Simulation summary

## single interstitial Sb atom in a-TaB2, optimized from starting points in the largest free-volume pockets, avg. over sites
PBEsol on r2SCAN geometries results
remark: the same calculation in r2SCAN missed its lab check; a learned potential made the glass; other atoms move most in some hops; single hops understate the barrier to diffusion
lowest barrier for a single hop: 2.84 eV
solution energy at the transition state of the lowest-barrier hop (bulk Sb reference): 6.20 eV

## single interstitial Pt atom in a-Ta50C25N25, optimized from starting points in the largest free-volume pockets, avg. over sites
DFT-r2SCAN results
remark: this method missed its lab check; a learned potential made the glass; other atoms move most in some hops; the glass settled further at some sites; single hops understate the barrier to diffusion
lowest barrier for a single hop: 1.74 eV